Computed values

According to r²SCAN+rVV10, PtP2O6F2 (P-3) has an elastic modulus c11 of 112 GPa, an elastic modulus c12 of 15.6 GPa, an elastic modulus c13 of 17.1 GPa, an elastic modulus c33 of 36.2 GPa, an elastic modulus c44 of 24.2 GPa and an elastic modulus c14 of -12.2 GPa.
According to r2SCAN meta-GGA, InRuY2 (No. 123) has an elastic modulus c11 of 156 GPa, an elastic modulus c12 of 42.3 GPa, an elastic modulus c13 of 66.1 GPa, an elastic modulus c33 of 88.6 GPa, an elastic modulus c44 of 47.0 GPa and an elastic modulus c66 of 39.5 GPa.
According to r2SCAN meta-GGA, AlBa2In2 (No. 12) has an elastic modulus c11 of 41.1 GPa, an elastic modulus c12 of 24.0 GPa, an elastic modulus c13 of 13.2 GPa, an elastic modulus c22 of 47.1 GPa, an elastic modulus c23 of 19.4 GPa and an elastic modulus c33 of 62.9 GPa.
According to r2SCAN meta-GGA, SmNiSi3 (Cmmm) has an elastic modulus c44 of 93.3 GPa, an elastic modulus c55 of 81.5 GPa and an elastic modulus c66 of 101 GPa.